Crystal, Symmetry, System, Method, Remark, Result
Ga4NAs3, "Amm2, No. 38", "neutral arsenic vacancy defect (Vac_As) (site 2 of 2), 32-atom supercell", r²SCAN+SOC, -, density of states within about 0.4 eV of the Fermi level 0.093 states/eV per atom
δ′-NbN, P63/mmc, "Pb substituting for Nb, 1 in 18", r²SCAN+SOC, doubtful: it includes the strain energy of another functional's geometry, substitution energy 6.8 eV